Calculated properties

crystal & space group & functional & heat of formation [eV/atom] \\
\hline
Cd5Se4S & I-4m2 & DFT-r2SCAN & -0.77 \\
YIrGe$_2$ & Immm & DFT-r2SCAN & -0.88 \\
BaAs2 & P21/m & r²SCAN+rVV10 & -0.96 \\
LiSrN & P4$_2$/mmc & r²SCAN+rVV10 & -0.64 \\